Calculated properties

Q: What does r2SCAN+SOC give for a gallium-for-tin substitution (GaSn) in Ir₂LaSbSn in Cmme, #67 (sublattice concentration 1/6)?
A: The DOS within ~0.4 eV of EF is 0.562 states/eV per atom.

Q: What does r2SCAN give for Ti substituting for Sn in L12 Ni3Sn in Pm-3m (25% Ti)?
A: The DOS within ~0.4 eV of EF is 0.710 states/eV per atom.

Q: What does r2SCAN give for Cr₂Mo₃N₄Nb₂W in I4mm, #107 (remark: doubtful)?
A: The DOS within ~0.4 eV of EF is 0.412 states/eV per atom, the degree of spin polarisation around EF is 10.11 %, the largest local magnetic moment (spin contribution) is 2.623 Bohr magnetons and the NbMo₂CrN₂–NbW₂CrN₂ mixing energy (P4mm endmembers as reference) is -2.299 meV atom⁻¹.

Q: What does r2SCAN+SOC give for a cadmium-for-tin substitution (CdSn) in AuPdSn₄ in P4/mmm, #123 (Cd doping level: 6.25%)?
A: The DOS within ~0.4 eV of EF is 0.380 states/eV per atom.